- VTiTa$_3$C$_5$ (R3m), neutral vanadium antisite on the Ti site, 40 atoms per supercell: HSE06 density of electronic states g(E) within roughly 0.4 eV on either side of the Fermi level 0.269 states/eV per atom
- W$_2$BaO$_6$ (C2/m), vanadium replacing W, 1 out of 8: PBEsol density of electronic states g(E) within roughly 0.4 eV on either side of the Fermi level 0.262 states/eV per atom, spin polarisation in the vicinity of the Fermi level 18.05 %, net spin magnetisation per cell 0.916 μB, largest atomic spin magnetic moment 0.618 μB
- SnPd$_5$Y (P4/mmm), Sc replacing Y ($\mathrm{Sc_{Y}}$), Sc doping level: 25%: rMS-RPBEl density of electronic states g(E) within roughly 0.4 eV on either side of the Fermi level 0.253 states/eV per atom
- Ag$_4$Y$_3$Ca (P4/mmm): TM density of electronic states g(E) within roughly 0.4 eV on either side of the Fermi level 0.756 states/eV per atom
- Co$_2$C (Pnnm), Bi replacing Co ($\mathrm{Bi_{Co}}$), 1 out of 16: HSE06 (remark: doubtful: the cell isn't fully relaxed) density of electronic states g(E) within roughly 0.4 eV on either side of the Fermi level 0.459 states/eV per atom
- ReTa$_3$S$_6$Se$_2$ (Cm), P replacing Se ($\mathrm{P_{Se}}$), 1 out of 4: MS0 density of electronic states g(E) within roughly 0.4 eV on either side of the Fermi level 0.322 states/eV per atom
- Ni$_2$Zr$_2$P$_3$ (P-1), Al replacing Ni ($\mathrm{Al_{Ni}}$) (site 1 of 2), 1 out of 8: HSE12s density of electronic states g(E) within roughly 0.4 eV on either side of the Fermi level 0.271 states/eV per atom
- ordered BaGa$_{0.5}$Al$_{0.5}$ (R3m): rev-vdW-DF2 density of electronic states g(E) within roughly 0.4 eV on either side of the Fermi level 0.845 states/eV per atom
- Zn$_4$Pt$_2$La$_3$ (C2/m): PBEsol density of electronic states g(E) within roughly 0.4 eV on either side of the Fermi level 0.695 states/eV per atom
- PbO$_2$ (Pnma), Cd replacing Pb ($\mathrm{Cd_{Pb}}$), Cd doping level: 6.25%: PBEsol density of electronic states g(E) within roughly 0.4 eV on either side of the Fermi level 0.679 states/eV per atom
- ordered YTe$_{0.5}$Se$_{0.5}$ (P4mm), Cl replacing Te ($\mathrm{Cl_{Te}}$), 1 out of 8: r2SCAN+SOC density of electronic states g(E) within roughly 0.4 eV on either side of the Fermi level 0.473 states/eV per atom
- GaCu$_2$LaGe (I4mm), Zn replacing Ga ($\mathrm{Zn_{Ga}}$), 1 out of 5: PBEsol density of electronic states g(E) within roughly 0.4 eV on either side of the Fermi level 0.413 states/eV per atom
- Pd$_2$Ta (Immm), Mn replacing Pd ($\mathrm{Mn_{Pd}}$), 1 out of 18: PBEsol density of electronic states g(E) within roughly 0.4 eV on either side of the Fermi level 0.638 states/eV per atom, spin polarisation in the vicinity of the Fermi level -8.32 %, net spin magnetisation per cell 3.243 μB, largest atomic spin magnetic moment 3.148 μB
- Ra2ScPtO6 (Fm-3m), N substituting for O, 1 in 24: HSE12s (remark: doubtful: the cells may be in different spin or electronic states, so their differences needn't come from the stated change) density of electronic states g(E) within roughly 0.4 eV on either side of the Fermi level 0.419 states/eV per atom
- SnCe$_3$La$_3$Mg (P-4m2): HSE06 density of electronic states g(E) within roughly 0.4 eV on either side of the Fermi level 0.806 states/eV per atom, spin polarisation in the vicinity of the Fermi level 0.04 %, largest atomic spin magnetic moment 1.203 μB
- SnWS$_4$, 2D sheet: BLYP (remark: doubtful) density of electronic states g(E) within roughly 0.4 eV on either side of the Fermi level 0.423 states/eV per atom